Computed values

| formula | symmetry | method | result |
|---|---|---|---|
| rhombohedral PrCe3Rb4S8 | R-3m | r2SCAN+rVV10 | average Rb Bader charge 0.80 e; average Ce Bader charge 1.89 e; average Pr Bader charge 1.97 e; average S Bader charge -1.35 e |
| monoclinic ReCdO4Cl | C2/m | r2SCAN meta-GGA | effective mass of holes in the b direction 3.3 m0; hole effective mass along the a axis 7.8 m0 |
| triclinic C16H13FO3S | P-1 | HSE06 hybrid DFT | computed smallest direct band-gap energy Eg,dir 4.31 eV; computed band gap including spin-orbit coupling 4.25 eV |
| monoclinic Ti3Ba2Se8 | C2/m | HSE06 hybrid DFT | computed smallest direct band-gap energy Eg,dir 1.10 eV; computed band gap including spin-orbit coupling 1.04 eV |